K2TeBr4I2 (C2/m), -3% biaxial strain in the (010) plane, other dimensions held / r2SCAN-L / calculated band gap: 1.85 eV
cubic CuCo4Ti (F-43m) / MACE-MPA-0 (machine-learned potential) / longitudinal speed of sound in a polycrystal: 6.088 km/s / transverse speed of sound in a polycrystal: 3.078 km/s / elastic Debye temperature: 447.5 K
monoclinic RbCsO2 (C2/c), same cell size and shape as CsKO2 / GW (G₀W₀@r2SCAN) / calculated band gap: 3.91 eV
rhombohedral BaRbCl3 (R-3) / PET-OMat-S (machine-learned potential) / volume: 41.1 Å³/atom
Sr3MoO6 (P21/c), at 4 GPa / r2SCAN meta-GGA / lattice constant a: 5.760 Å / lattice constant b: 6.022 Å / lattice constant c: 10.07 Å / density: 5.277 g/cm³ / mean distance to the nearest neighbour: 2.076 Å / shortest distance from O to its first shell of neighbours: 1.916 Å
trigonal Pt3VSe4Te4 (P3m1), AFM stacking of FM (10-10) layers / rVV10 / volume: 24.2 Å³/atom
orthorhombic NiMgO2 (Pmmm) / PBEsol+DMFT / largest lasting moment of a d shell in the paramagnet: 1.873 μB / largest instantaneous moment of a d shell: 1.905 μB
hexagonal SnNi2Sb (P-6m2) / AM05 / formation energy: -0.34 eV/atom
LuNbO4 (I41/amd) / WC / mean electron effective mass: 1.00 m_e
rhombohedral InAuSe2 (R-3m) / DFT-LDA / bulk modulus: 86 GPa
orthorhombic CS2 (carbon disulphide) (Pbcn) / rev-vdW-DF2 / calculated smallest direct gap: 2.759 eV
hexagonal CdPbSe2 (P63mc) / PET-OMAD-S (machine-learned potential) / volume: 29.5 Å³/atom
trigonal Bi2AuPd (P-3m1), at 2 GPa / r2SCAN meta-GGA / elastic Debye temperature: 158.9 K
TiMoNiAl5 (Pmm2) / TPSS / density of states within about 0.2 eV of the Fermi level: 0.580 states/eV per atom
Co2NiSi2 (R3m) / DFT-LDA / density of states within about 0.2 eV of the Fermi level: 0.477 states/eV per atom
hexagonal Al3Co2 (P63/mmc), at 6 GPa / MS-B86bl / density of states within about 0.2 eV of the Fermi level: 0.741 states/eV per atom